Simulation summary

indium gallium oxide (amorphous, 2 In per 1 Ga), 19 non-hydroxyl O atoms (those within 4 Å of the defect) at an O vacancy holding two H (charge +2; as one H on metal and a hydroxyl; the missing O was bonded to 1 In and 2 Ga; nearest metals Ga at 2.0 Å, Ga at 2.1 Å, In at 2.4 Å, In at 3.0 Å and Ga at 3.7 Å) by r2SCAN (remark: not checked against measurements; a learned potential made the glass; without the cell's charged background, about 0.2 eV higher per unit of positive charge) => average defect-induced change in the initial-state O 1s binding energy of the same atoms 0.16 eV
amorphous In-Ga oxide (In:Ga = 3:1), 12 O atoms (those within 4 Å of the defect) at an O vacancy holding one H (charge -1; as H on metal; the missing O was bonded to 4 In; nearest metals In at 2.0 Å, In at 2.3 Å, In at 2.3 Å, In at 2.3 Å and In at 3.6 Å) by r2SCAN (remark: not checked against measurements; a learned potential made the glass; it may ionize in a larger cell; metals trap two of the electrons, and in HSE06 such forms are almost never as stable as charge +1; without the cell's charged background, about 0.2 eV higher per unit of positive charge) => average defect-induced change in the initial-state O 1s binding energy of the same atoms -0.06 eV
indium zinc oxide (amorphous, 2 In per 1 Zn), 9 O atoms (those within 4 Å of the defect) at an O vacancy (charge 0; the missing O was bonded to 4 In; nearest metals In at 2.0 Å, In at 2.0 Å, In at 2.5 Å, In at 2.6 Å and In at 3.3 Å) by r2SCAN (remark: not checked against measurements; a learned potential made the glass; it may ionize in a larger cell; includes a lasting rearrangement of the glass) => average defect-induced change in the initial-state O 1s binding energy of the same atoms 0.38 eV
amorphous In-Ga oxide (In:Ga = 1:2), 21 O atoms (those within 4 Å of the defect) at an O vacancy with one H 3.6 Å away (charge -1; as H on metal; the missing O was bonded to 1 In and 2 Ga; the metals nearest to the vacant site are In at 1.5 Å, Ga at 1.7 Å, In at 2.5 Å, Ga at 3.0 Å and Ga at 3.3 Å) by r2SCAN (remark: not checked against measurements; a learned potential made the glass; metals trap two of the electrons, and in HSE06 such forms are almost never as stable as charge +1; without the cell's charged background, about 0.2 eV higher per unit of positive charge) => average defect-induced change in the initial-state O 1s binding energy of the same atoms -0.11 eV
amorphous Ga-Zn oxide (Ga:Zn = 5:1), 11 O atoms (those within 4 Å of the defect) at an O vacancy holding one H (charge +1; as H on metal; the missing O was bonded to 3 Ga; nearest metals Ga at 1.6 Å, Ga at 1.9 Å, Ga at 2.3 Å, Ga at 3.2 Å and Ga at 3.6 Å) by r2SCAN (remark: not checked against measurements; a learned potential made the glass; includes a lasting rearrangement of the glass; without the cell's charged background, about 0.2 eV higher per unit of positive charge) => average defect-induced change in the initial-state O 1s binding energy of the same atoms 0.10 eV
amorphous multicomponent oxide with In, Ga and Zn cations in a mole ratio of 2:1:1, 12 O atoms (those within 4 Å of the defect) at interstitial H (charge -1; as H on metal; nearest metals In at 1.8 Å, In at 2.1 Å, In at 2.8 Å, Ga at 3.1 Å and In at 3.2 Å) by r2SCAN (remark: not checked against measurements; a learned potential made the glass; usually not the lowest form at this charge; without the cell's charged background, about 0.2 eV higher per unit of positive charge) => average defect-induced change in the initial-state O 1s binding energy of the same atoms -0.17 eV
amorphous In-Ga oxide (In:Ga = 1:5), 15 O atoms (those within 4 Å of the defect) at an O vacancy (charge +2; the missing O was bonded to 3 Ga; nearest metals Ga at 1.9 Å, Ga at 2.2 Å, Ga at 2.8 Å, Ga at 3.0 Å and Ga at 3.3 Å) by r2SCAN (remark: not checked against measurements; a learned potential made the glass; includes a lasting rearrangement of the glass; without the cell's charged background, about 0.2 eV higher per unit of positive charge) => average defect-induced change in the initial-state O 1s binding energy of the same atoms -0.23 eV
indium zinc oxide (amorphous, 1 In per 1 Zn), 90 O atoms, defect-free, quenched sample 7 by r2SCAN (remark: not checked against measurements; a learned potential made the glass) => mean initial-state 1s binding energy of the 11 O atoms bound to 1 In and 3 Zn minus that of all O atoms 0.13 eV
amorphous multicomponent oxide with In, Ga and Zn cations in a mole ratio of 3:1:1, 11 O atoms (those within 4 Å of the defect) at an O vacancy (charge 0; the missing O was bonded to 2 In, 1 Ga and 1 Zn; nearest metals Ga at 1.4 Å, In at 2.0 Å, In at 2.2 Å, Zn at 2.6 Å and Ga at 3.2 Å) by r2SCAN (remark: not checked against measurements; a learned potential made the glass; it may ionize in a larger cell) => average defect-induced change in the initial-state O 1s binding energy of the same atoms -0.05 eV
amorphous In-Ga oxide (In:Ga = 1:1), 13 O atoms (those within 4 Å of the defect) at an O vacancy holding one H (charge -1; as H on metal; the missing O was bonded to 2 In and 2 Ga; nearest metals Ga at 2.3 Å, In at 2.3 Å, Ga at 2.5 Å, In at 2.7 Å and Ga at 2.8 Å) by r2SCAN (remark: not checked against measurements; a learned potential made the glass; it may ionize in a larger cell; metals trap two of the electrons, and in HSE06 such forms are almost never as stable as charge +1; without the cell's charged background, about 0.2 eV higher per unit of positive charge) => average defect-induced change in the initial-state O 1s binding energy of the same atoms -0.14 eV